1. SrGa2As2 (strontium gallium arsenide) (P2/m, No. 10), neutral V_As center, site 2n at 0.24 0.5 0.02, As-rich: DFT (r2SCAN) unrelaxed formation energy 3.62 eV
2. Ca3Ga2Si3O12 (Ia-3d), neutral Ga vacancy, Ga-rich: DFT (r2SCAN) unrelaxed formation energy 11.68 eV, change of net moment 1 μB
3. Ac3Al2RhO9 (actinium aluminum rhodium oxide) (P-3m1, No. 164), neutral V_Ac center, site 2d at 1/3 2/3 0.84, Ac-rich: DFT (r2SCAN) unrelaxed formation energy 11.64 eV
4. Heusler ScCu2Ga, neutral V_Sc center, Sc-rich: DFT (r2SCAN) unrelaxed formation energy 3.19 eV, change of net moment 0.0 μB
5. CuP2O6 (C2/c), neutral Cu vacancy, site 4e at 0 0.55 0.25, Cu-rich: DFT (r2SCAN) unrelaxed formation energy 5.79 eV, change of net moment 0.9 μB
6. Pd-Zr-Ga compound Pd2ZrGa (Fm-3m, No. 225), neutral V_Pd center, Pd-rich: DFT (r2SCAN) (remark: Another defect let the crystal relax to a form that is 8 meV per atom lower, so the crystal may be unstable, though in a metal so small a gain may come from the sampling of k-points) unrelaxed formation energy 1.34 eV, change of net moment 0.0 μB
7. Ba3ZnNb2O9 (barium zinc niobium oxide) (P-3m1, No. 164), neutral V_Ba center, site 2d at 1/3 2/3 0.34, Ba-rich: DFT (r2SCAN) unrelaxed formation energy 10.74 eV, change of net moment 0.0 μB
8. ScRh3B (scandium rhodium boride) (Pm-3m, No. 221), neutral V_Sc center, Sc-rich: DFT (r2SCAN) unrelaxed formation energy 6.05 eV, change of net moment 0.0 μB
9. YZnPO (R-3m, No. 166), neutral V_O center, O-rich: DFT (r2SCAN) unrelaxed formation energy 6.67 eV, change of net moment 0.0 μB
10. Sb2S3 (C2/m, No. 12), neutral V_S center, site 4i at 0.15 0 0.17, S-rich: r2SCAN+rVV10 unrelaxed formation energy 2.03 eV, change of net moment 0.0 μB
11. BaCu8P4 (I4/m), neutral Ba vacancy, Ba-rich: DFT (r2SCAN) unrelaxed formation energy 4.02 eV, change of net moment 0.0 μB
12. BaMn2Ge2 (barium manganese germanide) (I4/mmm, No. 139), neutral V_Ge center, Ge-rich: DFT (r2SCAN) unrelaxed formation energy 2.34 eV, change of net moment 0.0 μB
13. L10 NiCu (P4/mmm), neutral Cu vacancy, Cu-rich: DFT (r2SCAN) unrelaxed formation energy 1.67 eV, change of net moment 1 μB
14. marcasite-type RuSb2 (Pnnm), neutral Ru vacancy, Ru-rich: DFT (r2SCAN) unrelaxed formation energy 2.44 eV, change of net moment 0.0 μB
15. D019 MoRh3, neutral V_Mo center, Mo-rich: DFT (r2SCAN) unrelaxed formation energy 2.44 eV, change of net moment 0.0 μB
16. Sc4Pd3Ga (R-3m), neutral Sc vacancy, site 6c at 0 0 0.37, Sc-rich: DFT (r2SCAN) unrelaxed formation energy 2.62 eV, change of net moment 0.0 μB
17. Sr3GeO5 (I4cm, No. 108), neutral V_O center, site 8c at 0.14 0.64 0.89, O-rich: DFT (r2SCAN) unrelaxed formation energy 4.88 eV, change of net moment 0.0 μB
18. KCr(SO4)2 (P-3), neutral S vacancy, S-rich: r2SCAN+U unrelaxed formation energy 13.25 eV, change of net moment -2 μB
19. LaRhSi2 (lanthanum rhodium silicide) (Cmcm, No. 63), neutral V_Si center, site 4c at 0 0.46 0.25, Si-rich: DFT (r2SCAN) unrelaxed formation energy 2.05 eV, change of net moment 0.0 μB
20. Hf2CuGe (hafnium copper germanide) (P2_1/m, No. 11), neutral V_Hf center, site 2e at 0.2 0.25 0.43, Hf-rich: DFT (r2SCAN) (remark: ends as Cu on Hf's site beside a vacancy of Cu) unrelaxed formation energy 3.90 eV, change of net moment 0.0 μB
21. ErCo2Si2 (erbium cobalt silicide) (I4/mmm, No. 139), neutral V_Si center, Si-rich: DFT (r2SCAN) unrelaxed formation energy 4.02 eV, change of net moment without 4f moments 0.0 μB
22. Sr-Zn compound SrZn13 (Fm-3c, No. 226), neutral V_Zn center, site 8b at 0 0 0, Zn-rich: DFT (r2SCAN) unrelaxed formation energy 0.08 eV
23. La-Pd-Zn compound La6Pd13Zn4 (Im-3m, No. 229), neutral V_Pd center, site 2a at 0 0 0, Pd-rich: DFT (r2SCAN) unrelaxed formation energy 1.79 eV, change of net moment 0.0 μB
24. SrAgTeF (P4/nmm, No. 129), neutral V_F center, F-rich: DFT (r2SCAN) unrelaxed formation energy 6.68 eV, change of net moment 1 μB